[DFT-LDA] hexagonal close-packed rhenium, uniaxial strain ∥ [1-100]: +0.8%: density of states N(E) averaged over approximately EF ± 0.2 eV = 0.825 states/eV per atom
[PBE+D3(BJ)] HfCl3 (hafnium trichloride) (P6_3/mcm, No. 193), at 0.5 GPa (remark: doubtful): density of states N(E) averaged over approximately EF ± 0.2 eV = 0.363 states/eV per atom
[DFT (PBE)] ZrTi4N5 (Immm, No. 71), +2% equibiaxial strain in (001), other strain components zero: density of states N(E) averaged over approximately EF ± 0.2 eV = 0.460 states/eV per atom, total energy per atom referenced to zero strain = 15.01 meV atom⁻¹, average of the two in-plane principal stresses (tension taken as positive) = 11.57 GPa
[DFT (PBE)] ZrTiS2Se2, sheet (remark: doubtful): density of states N(E) averaged over approximately EF ± 0.2 eV = 0.121 states/eV per atom
[DFT (PBE)] Cd2SbI (P4/mmm, No. 123): density of states N(E) averaged over approximately EF ± 0.2 eV = 0.329 states/eV per atom, mean Fermi velocity ⟨vF⟩ = 8.589 10⁵ m/s
[DFT (PBEsol)] CuAl (Pm-3m, No. 221): density of states N(E) averaged over approximately EF ± 0.2 eV = 0.322 states/eV per atom, elastic stiffness constant C11 = 121.3 GPa, elastic stiffness constant C12 = 132.0 GPa, elastic stiffness constant C44 = 52.57 GPa
[DFT (PBE)] TiTaNbN3 (Imm2, No. 44), +1.2% shear deformation between [010] and [100]: density of states N(E) averaged over approximately EF ± 0.2 eV = 0.424 states/eV per atom
[LDA (VWN)] HfNbN2 (P4/mmm): density of states N(E) averaged over approximately EF ± 0.2 eV = 0.417 states/eV per atom, mean Fermi velocity ⟨vF⟩ = 8.849 10⁵ m/s
[DFT (PBE)] L12 NbRu3, (001)-plane biaxial strain: -2.4%: density of states N(E) averaged over approximately EF ± 0.2 eV = 1.148 states/eV per atom, mean Fermi velocity ⟨vF⟩ = 4.625 10⁵ m/s, total energy per atom referenced to zero strain = 19.38 meV atom⁻¹, average of the two in-plane principal stresses (tension taken as positive) = -9.187 GPa
[DFT-LDA] Ag2Cu3Se4 (P-43m) (remark: doubtful): density of states N(E) averaged over approximately EF ± 0.2 eV = 0.728 states/eV per atom
[DFT (PBEsol)] TiC (P63/mmc): density of states N(E) averaged over approximately EF ± 0.2 eV = 0.134 states/eV per atom
[LAK] tetragonal WSi2 (I4/mmm), -3.6% biaxial strain in the (001) plane, other dimensions held: density of states N(E) averaged over approximately EF ± 0.2 eV = 0.067 states/eV per atom, total energy per atom referenced to zero strain = 68.95 meV atom⁻¹, average of the two in-plane principal stresses (tension taken as positive) = -24.69 GPa
[DFT (PBEsol)] CuIn2SnO6 (P-6m2, No. 187), at 5 GPa: density of states N(E) averaged over approximately EF ± 0.2 eV = 0.245 states/eV per atom, spin polarisation of the electronic states near the Fermi level = 66.62 %, maximum local spin moment = 0.537 μ_B
[DFT (PBEsol)] hexagonal dinickel silicide: density of states N(E) averaged over approximately EF ± 0.2 eV = 0.549 states/eV per atom
[DFT (PBE)] IrPt (C2/m, No. 12), at 8 GPa: density of states N(E) averaged over approximately EF ± 0.2 eV = 1.256 states/eV per atom, mean Fermi velocity ⟨vF⟩ = 3.984 10⁵ m/s
[DFT (PBE)] CoNi3Ge2Si2 (Pm, No. 6): density of states N(E) averaged over approximately EF ± 0.2 eV = 0.296 states/eV per atom
[r2SCAN meta-GGA] BiNbTe4 (P-6m2, No. 187): density of states N(E) averaged over approximately EF ± 0.2 eV = 0.835 states/eV per atom
[DFT-LDA] WHfSe4 (P3m1, No. 156): density of states N(E) averaged over approximately EF ± 0.2 eV = 0.299 states/eV per atom
[WC] BaInAs (I4_1md, No. 109): density of states N(E) averaged over approximately EF ± 0.2 eV = 0.366 states/eV per atom
[DFT (PBEsol)] simple cubic selenium (Pm-3m, No. 221), at 4.5 GPa: density of states N(E) averaged over approximately EF ± 0.2 eV = 0.447 states/eV per atom, mean Fermi velocity ⟨vF⟩ = 17.03 10⁵ m/s
[DFT (PBE)] TaTiN2 (P4/mmm, No. 123) (remark: doubtful): density of states N(E) averaged over approximately EF ± 0.2 eV = 0.429 states/eV per atom
[DFT (PBEsol)] MnCdSn2O6 (R3, No. 146), with the lattice vectors of CaCdSn2O6 (remark: doubtful): density of states N(E) averaged over approximately EF ± 0.2 eV = 0.045 states/eV per atom, spin polarisation of the electronic states near the Fermi level = 80.91 %
[DFT-LDA] GeSn3 (P2/m, No. 10) (remark: doubtful): density of states N(E) averaged over approximately EF ± 0.2 eV = 0.091 states/eV per atom
[DFT (PBE)] Li3Ga (Fm-3m, No. 225), uniaxial strain ∥ [111]: +0.5%: density of states N(E) averaged over approximately EF ± 0.2 eV = 0.402 states/eV per atom, mean Fermi velocity ⟨vF⟩ = 8.058 10⁵ m/s, total energy per atom referenced to zero strain = 0.077 meV atom⁻¹, longitudinal stress in uniaxial tension (+) or compression (−) = 0.297 GPa